Computed values

| crystal | space group | theory | result |
|---|---|---|---|
| intermetallic PdPt2Au | R-3m, #166 | r2SCAN | formation energy per atom -0.02 eV/atom |
| Ni4Pt3 | R-3m | r2SCAN | formation energy per atom -0.07 eV/atom |
| Lu4O5 | P63/mmc | r2SCAN | V/N 15.4 Å3/atom |
| magnesium beryllium telluride (MgBeTe2) | I-42d, #122 | HSE06 | magnetic moment per atom 0.00 μB per atom |